Simulation summary

strontium manganese rhodium antimonide (Sr2MnRh3Sb4) in P-4m2 by r2SCAN → volume 22.7 Å³ per atom